DFT results

Q: What does PET-OMat-S (machine-learned potential) give for TaCu2Al (P4/mmm) (fixed TaRh2Al cell)?
A: The wavenumber of the lowest-lying optical phonon at the Brillouin zone centre (negative if imaginary) is 121.1 cm⁻¹.

Task: estimate the r2SCAN result for K2CuIrH6 (P-3m1).
Answer: wavenumber of the lowest-lying optical phonon at the Brillouin zone centre (negative if imaginary) -52.28 cm⁻¹